formula, space group, system, method, remark, result, experimental value
neptunium, P4/nmm, +2% biaxial strain in the (001) plane, r2SCAN, -, "density of states within about 0.2 eV of the Fermi level 2.175 states/eV per atom; mean Fermi velocity 2.054 10⁵ m/s; energy relative to the unstrained cell 24.07 meV/atom; mean in-plane stress, positive in tension 9.632 GPa", -
PtPd6Hg, P4/mmm, -, TPSS, -, density of states within about 0.2 eV of the Fermi level 1.627 states/eV per atom, -
BaYPdNiO5, P4mm, -, SOGGA, -, density of states within about 0.2 eV of the Fermi level 0.281 states/eV per atom, -
Ni2Al3, I4/mmm, -, PBEsol, -, density of states within about 0.2 eV of the Fermi level 0.267 states/eV per atom, -
Pt2NiRu3, R3m, on the lattice of Pt2NiAl3, optB86b-vdW, -, density of states within about 0.2 eV of the Fermi level 1.240 states/eV per atom, -
Ta3As4, I4/mmm, -, r2SCAN, -, density of states within about 0.2 eV of the Fermi level 0.341 states/eV per atom, -
NbIr, P4/mmm, -, SCAN, -, density of states within about 0.2 eV of the Fermi level 0.756 states/eV per atom; mean Fermi velocity 6.468 10⁵ m/s, -
HfCuGeSi, P4/nmm, -, OFR2, -, density of states within about 0.2 eV of the Fermi level 0.394 states/eV per atom, -
MoPt2, Immm, "+2% biaxial strain in the (010) plane, other dimensions held", LDA, -, density of states within about 0.2 eV of the Fermi level 0.647 states/eV per atom; mean Fermi velocity 5.017 10⁵ m/s, -
Ba2LiAg3In4, P-4m2, -, PBEsol+D3(BJ), -, density of states within about 0.2 eV of the Fermi level 0.732 states/eV per atom, -
Hf2PdZn, Fm-3m, -, rev-vdW-DF2, -, density of states within about 0.2 eV of the Fermi level 1.247 states/eV per atom; mean Fermi velocity 3.039 10⁵ m/s, -
NiPt6In, P4/mmm, +2% biaxial strain in the (100) plane, MGGAC, -, density of states within about 0.2 eV of the Fermi level 1.209 states/eV per atom, -
ZrPt2Ni, I4/mmm, -, HSE06, -, density of states within about 0.2 eV of the Fermi level 0.309 states/eV per atom; mean Fermi velocity 5.928 10⁵ m/s; shear modulus (Hill average) 94.80 GPa; Young's modulus (Hill average) 248.9 GPa; elastic constant C11 296.0 GPa; elastic constant C12 184.1 GPa, -
Ni2Au2In5Bi, P3m1, -, PBEsol, doubtful: it relaxed to a cell whose proportions differ from the given one's by over 8%, density of states within about 0.2 eV of the Fermi level 0.466 states/eV per atom, -
iridium(IV) oxide, R-3m, -, rev-vdW-DF2, -, density of states within about 0.2 eV of the Fermi level 0.891 states/eV per atom; mean Fermi velocity 2.325 10⁵ m/s, -
Sr2Pd2Ag, Immm, -, SG4, -, density of states within about 0.2 eV of the Fermi level 0.342 states/eV per atom, -
MgYAu2, P63/mmc, -, r2SCAN, -, density of states within about 0.2 eV of the Fermi level 0.602 states/eV per atom; shear modulus (Hill average) 32.85 GPa; Young's modulus (Hill average) 88.28 GPa; elastic constant C11 136.7 GPa; elastic constant C12 75.64 GPa; elastic constant C13 67.40 GPa, -
NbW7, P4/mmm, at 4 GPa, HSE06, -, density of states within about 0.2 eV of the Fermi level 0.309 states/eV per atom, -
Sc4RhAu2Ga, R-3m, at 6 GPa, MS2, -, density of states within about 0.2 eV of the Fermi level 0.593 states/eV per atom, -
ZrMoNi2Si4, P4mm, -, vdW-DF3-opt2, -, density of states within about 0.2 eV of the Fermi level 0.714 states/eV per atom, -
VPt3, Pm-3m, -, r2SCAN+SOC, -, "density of states within about 0.2 eV of the Fermi level 0.937 states/eV per atom; largest spin moment on one atom 1.684 μB; largest orbital moment on one atom, in size 0.051 μB", "VPt3 (phase not stated): ordered moment = 1 μB (for V, 1.7 K, atomically ordered)"
TaV7, I4/mmm, -, OFR2, -, density of states within about 0.2 eV of the Fermi level 1.761 states/eV per atom, -
BaVO2H, P4/mmm, -, AM05, -, density of states within about 0.2 eV of the Fermi level 0.382 states/eV per atom; spin polarisation near the Fermi level 60.43 %; shear modulus (Hill average) 84.60 GPa; Young's modulus (Hill average) 206.8 GPa; elastic constant C11 265.8 GPa; elastic constant C12 96.90 GPa, -
Co4NiPt4Cu, Cm, at 1.5 GPa, HSE12s, -, density of states within about 0.2 eV of the Fermi level 0.320 states/eV per atom; spin polarisation near the Fermi level -20.98 %; largest spin moment on one atom 2.504 μB, -
TaRh2Al, P4/mmm, -3% uniaxial strain along [110], BEEF-vdW, -, "density of states within about 0.2 eV of the Fermi level 0.517 states/eV per atom; mean Fermi velocity 5.801 10⁵ m/s; energy relative to the unstrained cell 9.257 meV/atom; uniaxial stress, positive in tension -6.365 GPa", -
NbWAl2Rh2, Imm2, -, HSE06, -, density of states within about 0.2 eV of the Fermi level 0.654 states/eV per atom, -
CoAgAl2, Fm-3m, at 2.5 GPa, SCAN, -, density of states within about 0.2 eV of the Fermi level 0.562 states/eV per atom; mean Fermi velocity 5.296 10⁵ m/s, -
In5N2As3, R3m, -, SCAN, -, density of states within about 0.2 eV of the Fermi level 0.094 states/eV per atom, -
Li8Hg, I4/mmm, -, r2SCAN-L, "doubtful: the k-mesh, or the interpolation on it, may be too coarse", density of states within about 0.2 eV of the Fermi level 0.394 states/eV per atom, -
Au6Al, R-3, -, mBEEF, -, density of states within about 0.2 eV of the Fermi level 0.279 states/eV per atom, -
In4Bi, P-3m1, +3.6% shear strain between [0001] and [11-20], r2SCAN+D3(BJ), -, density of states within about 0.2 eV of the Fermi level 0.408 states/eV per atom, -
CuGePSe, R3m, +1.5% biaxial strain in the (10-10) plane, r2SCAN, -, "density of states within about 0.2 eV of the Fermi level 0.140 states/eV per atom; energy relative to the unstrained cell 3.505 meV/atom; mean in-plane stress, positive in tension 1.961 GPa", -